Computed values

With VASP (PBE), we obtain for (111)-oriented silicon with a mixed monolayer (⅓ As, ⅔ CH3) under an applied strain of −3% (remark: counted from the hydrogen-terminated face) a Δ(surface stress) of 1.38 N/m.

With PBEsol, we obtain for Si(111)–CN (remark: counted from the hydrogen-terminated face) a Δ(surface stress) of -0.337 N/m.

Calculations on As, H and Sb on +1.4%-strained Si(111) at one-third monolayer each with PBEsol (remark: counted from the hydrogen-terminated face) yield a Δ(surface stress) of 0.287 N/m.

Calculations on the C-terminated 3C-SiC(111) surface functionalized with ⅔ NC and ⅓ P with PBEsol (remark: counted from the hydrogen-terminated face) yield a Δ(surface stress) of -5.07 N/m.

With VASP (PBE), we obtain for Si-face 3C-SiC(111) terminated with 2/3 Br and 1/3 Cl (remark: counted from the hydrogen-terminated face) a Δ(surface stress) of -8.34 N/m.

Calculations on F/3C-SiC(111) (Si face) with VASP (PBE) (remark: counted from the hydrogen-terminated face) yield a Δ(surface stress) of -0.143 N/m.

With VASP (PBE), we obtain for ⅔ CN + ⅓ As on the C face of 3C-SiC(111) at −1.7% strain (remark: counted from the hydrogen-terminated face) a Δ(surface stress) of -6.72 N/m.

Calculations on the +3% strained C-terminated 3C-SiC(111) surface functionalized with ⅔ CN and ⅓ SiH3 with our DFT code (LDA) (remark: counted from the hydrogen-terminated face) yield a Δ(surface stress) of -4.50 N/m.

With our DFT code (LDA), we obtain for Br/Ge(111) at +1% strain (remark: counted from the hydrogen-terminated face) a Δ(surface stress) of -0.740 N/m.

Calculations on Si(111) terminated with 2/3 H and 1/3 SH with PBEsol (remark: counted from the hydrogen-terminated face) yield a Δ(surface stress) of 0.107 N/m.

Calculations on H/Br co-terminated diamond (111) (66.7% H, 33.3% Br, ε = −1.5%) with our DFT code (LDA) (remark: counted from the hydrogen-terminated face) yield a Δ(surface stress) of -0.858 N/m.

Calculations on CN on the Si face of 3C-SiC(111) at −3% strain with our DFT code (LDA) (remark: counted from the hydrogen-terminated face) yield a Δ(surface stress) of -3.36 N/m.

Calculations on (111)-oriented germanium with a mixed monolayer (⅓ H, ⅔ CH3) under an applied strain of −1.5% with PBEsol (remark: counted from the hydrogen-terminated face) yield a Δ(surface stress) of 0.0132 N/m.